First-principles data

With r2SCAN+rVV10, we obtain for Rb3BiBr6 [P2_1/c, No. 14] a shear modulus G of 5 GPa and a Young's modulus of 12 GPa.
With r2SCAN meta-GGA, we obtain for RbSrTiRuO6 [F-43m, No. 216] a ρ of 5.73 g/cm^3, an energy relative to the most stable decomposition products of 54 meV atom⁻¹ and a cohesive energy of 5.43 eV/atom.
Calculations on TmRhSn [P-62m, No. 189] with GGA-PBE (remark: 4f moments left out) yield a magnetization M of 0.00 Bohr magnetons per atom.
With r2SCAN meta-GGA, we obtain for K5Ni2O6 [C2/m, No. 12] an atomic volume of 18.5 Å3/atom.